Simulation summary

At the PET-OMat-S (machine-learned potential) level, a (110)-oriented surface of La-Ni compound La₂Ni in C2/m (7.0 Å thin film) (remark: doubtful: the cells may differ in a second way, such as a distortion that only some of them made, so their differences needn't come from the stated change) shows a γ_surf of 0.57 J m⁻².

According to MS2, a neutral Sn-on-Si antisite (site 2 of 7) in GeSi7C7Sn in Cm (48-atom cell, from the pure elements) (remark: doubtful: it includes the strain energy of another functional's geometry) has an energy of formation of 2.60 eV.